Computed values

Q: What does ωB97X-D3(BJ) give for gaseous Al(NMe2) (name: (dimethylamido)aluminium)?
A: The Hirshfeld charge on the Al atom is 0.21 e and the Hirshfeld charge on the dimethylamido ligand is -0.21 e.